Simulation summary

| Crystal | Symmetry | experiment | Functional | Remark | Result |
|---|---|---|---|---|---|
| In$_{2}$SiO$_{5}$ | Pnnm | - | r2SCAN | - | ε$_{∞}$ 3.15; ε$_{ion}$ 4.19; index of refraction 1.77; refractive index anisotropy (Δn) 0.039; below-gap reflectance 0.078; electronic polarizability volume 11.4 Å³ per formula unit |
| ternesite (calcium silicosulfate) | - | refractive index = 1.64 (ternesite, greatest principal value, natural mineral) | r2SCAN | - | ε$_{∞}$ 2.76; ε$_{ion}$ 5.82; index of refraction 1.66; refractive index anisotropy (Δn) 0.004; below-gap reflectance 0.062; electronic polarizability volume 23.6 Å³ per formula unit |
| Sr$_{3}$AlAs$_{3}$ | Cmce | - | HSE06 | - | ε$_{∞}$ 7.55; index of refraction 2.75; refractive index anisotropy (Δn) 0.102; below-gap reflectance 0.218; electronic polarizability volume 32.6 Å³ per formula unit |
| YSc$_{2}$N$_{3}$ | Immm | - | r2SCAN | - | ε$_{∞}$ 10.2; ε$_{ion}$ 89.5; index of refraction 3.19; refractive index anisotropy (Δn) 0.063; below-gap reflectance 0.274; electronic polarizability volume 13.5 Å³ per formula unit |
| SrMgF4 | Cmc21 | - | HSE06 | - | ε$_{∞}$ 2.05; index of refraction 1.43; refractive index anisotropy (Δn) 0.025; below-gap reflectance 0.031; electronic polarizability volume 4.92 Å³ per formula unit |
| K$_{2}$TeOF$_{4}$ | Cmcm | - | r2SCAN | has imaginary modes | ε$_{∞}$ 2.31; index of refraction 1.52; refractive index anisotropy (Δn) 0.039; below-gap reflectance 0.042; electronic polarizability volume 10.1 Å³ per formula unit; highest LO frequency of the IR-active modes 878 cm^-1 |
| ZrP2S7 | Fddd | - | r2SCAN and r2SCAN+rVV10 | - | ε$_{∞}$ 5.40; ε$_{ion}$ 2.21; index of refraction 2.32; refractive index anisotropy (Δn) 0.367; below-gap reflectance 0.159; electronic polarizability volume 34.0 Å³ per formula unit |
| niobium(IV) oxide (NbO$_{2}$) | P2$_{1}$/c | NbO2 (low-temperature tetragonal, I41/a): electronic permittivity = 7.4 (along c, 298 K, IR reflectance oscillator fit) | HSE06 | - | ε$_{∞}$ 12.0; index of refraction 3.46; refractive index anisotropy (Δn) 0.899; below-gap reflectance 0.304; electronic polarizability volume 6.10 Å³ per formula unit |